DFT results

## the reaction SiI3OCH(CH3)2* → CH3CH(CH3)O* + SiI3* on Si/Ti-terminated C54-TiSi2(131) (axes a < b < c)
rev-vdW-DF2 results
remark: it probably has a faster way to split
TS O···Si distance (bond cleavage): 2.44 Å
imaginary frequency of the transition state (magnitude, rigid slab): 201 cm^-1
net QTAIM charge on the adsorbate in the transition state: -1.10 e
ZPE difference between transition state and initial state: -0.03 eV